PBEsol gives the band of the antisymmetric deformation of CH3 bonded to N (8 modes per cell) at the reacting site after the step O-SiMe3* + SiH(NMe2)3 → O-SiH(NMe2)2* + SiMe3(NMe2) (earlier: SiMe3(NMe2) binds at O-H and loses NMe2 as HNMe2) on α-cristobalite SiO₂(101) slab bearing 4.9 single silanols (≡Si-OH) per square nanometer of surface (1.6 nm² per periodic cell) (remark: not checked against measurements; the product may have lower forms) an infrared intensity (per cell, field normal to the surface) of 26 km/mol.

r2SCAN predicts that near-interface V_O, monoclinic ZrO₂(001) on amorphous SiO₂ (6.2 Å deep in the a-SiO₂ layer measured from interface 2, bonded to 2 Si) (remark: one site in one model; a metastable level in HSE06; includes a wider rearrangement of the stack; the same calculation in HSE06 missed its lab check) has a transition level above valence band of monoclinic ZrO2 (+1/0) of 1.58 eV.

PBE0-D3(BJ)//ωB97X-D3(BJ) gives gaseous Fe(acac)2 (name: bis(acetylacetonato)iron) an adiabatic electron affinity of 0.16 eV.

HISS + transition-state theory with a kT/h prefactor gives an O DB with two Hf back bonds near the amorphous HfO₂/monolayer MoS₂ interface (1.2 Å into the amorphous HfO2 from interface 1, total charge 0, reaction: O-H → bare O + H on a nearby anion) (remark: one path at one site in one model; not checked against measurements) a log10 of the zero-point-corrected forward rate per second (at 125 °C) of 2.3 and a log10 of the zero-point-corrected forward rate per second (at 400 °C) of 6.9.

transition-state theory on ωB97M-V//r2SCAN+rVV10 gives the reaction O-AlBr2* + H2O → O-AlBr(OH)* + HBr (co-reactant's ligand exchange; following O-H* + AlBr3 → O-AlBr2* + HBr; the grafted Al is bonded to one O and two OH of the surface) on hydroxyl-covered α-Al₂O₃(0001) surface bearing 15.3 bridging OH groups nm⁻² (in-plane supercell area 1.37 nm²) (remark: r2SCAN+rVV10 missed its lab check on barriers; a lower path may exist; the products lie above the transition state; the saddle may be that of another motion) a log10 of the rate constant of crossing the barrier in s⁻¹ (from the adsorbed state, 400 °C) of 10.1.

rev-vdW-DF2 predicts that an ordered monolayer of the sulfonic acid C4H10O3S (R-SO3H → RSO3* + ½ H2, R = butyl) on unmodified aluminum (111) (areal density 4.84 nm⁻², 1-molecule supercell) (remark: this kind of calculation missed its lab check) has a monolayer thickness (from the uncoated surface's top atom to the molecules', not counting H) of 7.3 Å.

PBEsol gives the band of the Ru-C stretch of CH bonded to two C and Ru (2 modes per cell) at the reacting site after the step O-H* + Ru(EtCp)(dmpd) → O-Ru(EtCp)* + Hdmpd (dmpd = 2,4-dimethylpentadienyl) on hydroxylated (1̄11)-oriented monoclinic HfO₂ surface with 2.3 × 10¹⁴ terminal and 2.3 × 10¹⁴ bridging OH per cm² (1.3 nm² per periodic cell) (remark: the product may have lower forms) a mean length of the stretching bonds of 2.119 Å.

r2SCAN on r2SCAN+rVV10 geometries predicts that a surface N atom (bonded to 2 H and Si, and to In of the adsorbate; donating 2 H bonds to N; 0.1 Å above the adsorbate-free surface's top heavy atom) beside intact adsorbed InMe3 on β-Si₃N₄(101̄0) termination carrying 4.5 NH₂ + 4.5 NH per nm² (surface concentration Γ = 0.76 nm⁻²) has a Bader charge of N (ground state) of -1.68 e and a Bader charge of N (with the core hole, counting its charge) of -1.48 e.